Calculated properties

formula & space group & method & mean atomic volume [Å³/atom] \\
\hline
C$_{3}$H$_{6}$PN & P1, #1 & r2SCAN+D4 & 11.2 \\